Computed values

[rev-vdW-DF2] adsorbate-free Al(111) surface, ordered monolayer of the phosphonic acid C6H6F9O3P (R-PO(OH)2 → RPO3H* + ½ H2, R = 1H,1H,2H,2H-perfluorohexyl), coverage 2.42 molecules nm⁻², 1 per surface cell (remark: this kind of calculation missed its lab check; such tilts were far too large): chain tilt angle from the surface normal = 49 degrees
[rev-vdW-DF2] diamond(111) with each outermost C atom bearing one H, ordered monolayer of the alkyne C10H18 (C-H* + R-C≡CH → C-CH=CHR*, R = octyl), coverage 3.65 molecules nm⁻², 1 per surface cell (remark: this kind of calculation missed its lab check; such tilts were far too large): chain tilt angle from the surface normal = 49 degrees
[rev-vdW-DF2] bare rutile TiO2(110), ordered monolayer of the sulfonic acid C6H6O3S (R-SO3H → RSO3* + H*, R = phenyl, H* on a surface anion), 2.61 molecules per nm², 1 per cell (remark: this kind of calculation missed its lab check; sensitive to the slab's thickness; such tilts were far too large): chain tilt angle from the surface normal = 52 degrees
[rev-vdW-DF2] adsorbate-free Cu(100) surface, ordered monolayer of the alcohol C10H5F17O (R-OH → RO* + ½ H2, R = 1H,1H,2H,2H-perfluorodecyl), coverage 2.25 molecules nm⁻², 1 per surface cell (remark: this kind of calculation missed its lab check; such tilts were far too large): chain tilt angle from the surface normal = 59 degrees
[rev-vdW-DF2] adsorbate-free Ir(111) surface, ordered monolayer of the carboxylic acid C11H5F17O2 (R-COOH → RCOO* + ½ H2, R = 1H,1H,2H,2H-perfluorodecyl), coverage 2.62 molecules nm⁻², 1 per surface cell (remark: this kind of calculation missed its lab check; such tilts were far too large): chain tilt angle from the surface normal = 51 degrees
[rev-vdW-DF2] adsorbate-free Ni(111) surface, ordered monolayer of the sulfonic acid C4H10O3S (R-SO3H → RSO3* + ½ H2, R = butyl), coverage 3.21 molecules nm⁻², 1 per surface cell (remark: this kind of calculation missed its lab check; such tilts were far too large): chain tilt angle from the surface normal = 51 degrees
[rev-vdW-DF2] bare (110) surface of RuAl, ordered monolayer of the thiol C8H18S (R-SH → RS* + ½ H2, R = octyl), coverage 3.99 molecules nm⁻², 1 per surface cell (remark: this kind of calculation missed its lab check; r2SCAN+rVV10's magnetism here may be an artefact; such tilts were far too large): chain tilt angle from the surface normal = 44 degrees
[rev-vdW-DF2] uncoated rutile-phase SnO2(110), ordered monolayer of the carboxylic acid C13H23F3O2 (R-COOH → RCOO* + H*, R = 12,12,12-trifluorododecyl, H* on a surface anion), coverage 2.33 molecules nm⁻², 1 per surface cell (remark: this kind of calculation missed its lab check; sensitive to the slab's thickness; such tilts were far too large): chain tilt angle from the surface normal = 66 degrees